Computed values

According to DFT-r2SCAN, Eu4N2BrCl (P-6m2) has an enthalpy of formation of -1.70 eV/atom.

According to DFT-r2SCAN, rock-salt MnSe has a bulk elastic modulus of 72 GPa.